Calculated properties

Task: estimate the HSE06 on r2SCAN geometries result for an O atom (neighbours Ga at 1.84 Å (which has 4 O), Zn at 1.99 Å (4 O), Zn at 2.07 Å (5 O), Zn at 2.31 Å (5 O); 2.62 Å from the defect) at interstitial H (charge 0; as H on metal; nearest metals Zn at 1.7 Å, Ga at 2.1 Å, Ga at 2.6 Å, In at 2.9 Å and In at 3.3 Å) in amorphous InGaZnO4 quenched at 3 K/ps (remark: a learned potential made the glass; the structure isn't a minimum in HSE06; this form is never the stable one in HSE06).
Answer: isotropic ¹⁷O hyperfine coupling -23.3 MHz, principal ¹⁷O hyperfine value (smallest in size) -7.5 MHz, principal ¹⁷O hyperfine value (middle in size) -7.9 MHz and principal ¹⁷O hyperfine value (largest in size) -54.5 MHz